DFT results

With HSE06, we obtain for Sb_{Y} in bixbyite yttrium sesquioxide (charge +1, spin 1/2, on the Y site with 6 O at a mean 2.28 Å, about C3 symmetry, nucleus: Y with 6 O at 2.23 to 2.40 Å, 3.52 Å from the atom with the most spin, mean of 3 alike) (remark: this charge is never the stable one; the isotropic part lacks core polarization) a ⁸⁹Y isotropic hyperfine coupling constant of -1.89 MHz and a ⁸⁹Y uniaxial hyperfine constant (A∥ − a_iso)/2 of -0.16 MHz.